First-principles data

Q: What does RPBE give for an O vacancy near the interface of amorphous Al2O3 on amorphous In3GaZn2O8 (2.6 Å into the amorphous In3GaZn2O8 from interface 1, total charge 0, reaction: the O vacancy + H2 → 2 H on its cations) (remark: one path at one site in one model; not checked against measurements)?
A: The reverse barrier is 0.70 eV.

Q: What does rev-vdW-DF2 give for the reaction BC* → B* + C* on Al/Rh-terminated RhAl(110) (remark: not checked against measurements)?
A: The reaction energy (each species adsorbed separately) is 0.74 eV.

Task: estimate the r2SCAN+rVV10 result for GeH₂ on unpassivated, bare Cu(111) (1.14 intact molecules per nm²) (remark: at best metastable, as a reacted form is lower in r2SCAN+rVV10).
Answer: deformation energy of the surface 0.07 eV, deformation energy of the adsorbate 0.22 eV, interaction energy of the deformed adsorbate and surface -3.04 eV, nonlocal dispersion term of the adsorption energy -0.26 eV, zero-point energy change on adsorption 0.07 eV and highest harmonic wavenumber of the adsorbate 1292 cm-1

Q: What does r2SCAN+rVV10 give for 4H-SiC(0001), with one H on each top Si atom, after adsorbing 2.0 HCl per nm² (lateral cell area of 0.98 nm²) (remark: a rebuilt layer, which a real surface needn't reach; from a provisional projection; on the hexagonally stacked one of this polytype's two terraces)?
A: The mean ICOHP of the intact back bonds to Si before the modification (surface C bonded to 1 H of the added atoms) is -7.08 eV and the mean ICOHP of the intact back bonds to Si after the modification (surface C bonded to 1 H of the added atoms) is -7.28 eV.